Simulation summary

AgBP₄Si₂ in I-42m by HSEsol => volume 16.6 A^3/atom
Na3La2(BO3)3 in Amm2 by PBE => E_f -2.64 eV atom⁻¹
perovskite CoO₃Yb by r2SCAN+U => density 9.21 g/cm³, ΔE vs. competing phases 26 meV/atom
Li3MgNi4O8 in C2/m by r2SCAN (remark: the magnetic order is undecided) => maximum atomic magnetic moment μ_max 1.62 μB, magnetic polarization J 0.42 T, magnitude of the spin polarization at the Fermi level 100 %, energy gain of the FM state over the most stable alternative spin configuration 0.0 meV per magnetic atom
Lu₂NaPS₂ in R-3m by HSE06 => calculated band gap 1.28 eV
F₆MnMo in R-3 by r2SCAN => volume 14.0 A^3/atom
VO2 in P21/c by r2SCAN+U => calculated smallest direct band-gap energy E_g,dir 0.64 eV
N₂S₃Sc₄ in Pnnm by r2SCAN => electronic dielectric permittivity ε_el (r2SCAN meta-GGA) 7.21
CrF₆Fe in R-3 by PBE0 => maximum atomic magnetic moment μ_max 4.14 μB, magnetic polarization J 0.23 T, energy gain of the FM state over the most stable alternative spin configuration -14 meV per magnetic atom
F₅Li₄Na in I4/mmm by r2SCAN => electronic dielectric permittivity ε_el (r2SCAN meta-GGA) 1.94
BeCuInS₃ in Cc by r2SCAN => volume 18.6 A^3/atom
N₃TaTi in Pnma by r2SCAN => volume 9.7 A^3/atom